{"compound": "Ga2TeSe", "space_group": "#164", "system": "nanosheet, 2-layer stack", "method": "DFT (LDA)", "remark": "doubtful", "CBM depth below vacuum [eV]": 4.75}
{"compound": "Hf4Zr2Se7S5", "system": "sheet", "method": "HSE03", "CBM depth below vacuum [eV]": 5.00}
{"compound": "(001) scheelite thorium germanate surface", "system": "8.6-Å-thick slab", "method": "r2SCAN+D3(BJ)-ATM", "CBM depth below vacuum [eV]": 2.50}
{"compound": "Sn3S4Se2", "space_group": "Cm", "system": "sheet, 1 layer", "method": "PBE+D3(BJ)", "remark": "doubtful", "CBM depth below vacuum [eV]": 5.08}
{"compound": "(110) beta-thorium(IV) chloride surface", "system": "11.9-Å-thick slab", "method": "HSE03", "CBM depth below vacuum [eV]": 3.88}
{"compound": "HfSiO4", "space_group": "P63mc", "system": "(10-10) surface, 5.1 Å film", "method": "TPSS", "CBM depth below vacuum [eV]": 2.89}
{"compound": "In2GaSe2S", "space_group": "#8", "system": "nanosheet, thickness 1 layer", "method": "PBE+D3(BJ)", "remark": "doubtful", "CBM depth below vacuum [eV]": 4.23}
{"compound": "In2O3 (indium(III) oxide)", "space_group": "#12", "system": "(100)-oriented surface, 12.9-Å-thick slab", "method": "DFT-PBE", "CBM depth below vacuum [eV]": 5.57, "experiment": "In2O3 (Ia-3): electron affinity = 4.3 eV"}
{"compound": "InS (indium monosulfide)", "space_group": "#160", "system": "nanosheet, thickness 1 layer", "method": "DFT (LDA)", "CBM depth below vacuum [eV]": 4.76}
{"compound": "InAlSeTe", "system": "nanosheet", "method": "PBE0@PBE", "remark": "doubtful", "CBM depth below vacuum [eV]": 3.79}
{"compound": "(11-20) Ge2Sn surface", "space_group": "#164", "system": "6.4 Å film with H-terminated surfaces", "method": "DFT-r2SCAN", "CBM depth below vacuum [eV]": 3.69}
{"compound": "Ga5As4Sb", "space_group": "R3m", "system": "(11-20) surface, 8.1 Å film", "method": "DFT-PBEsol", "CBM depth below vacuum [eV]": 4.05}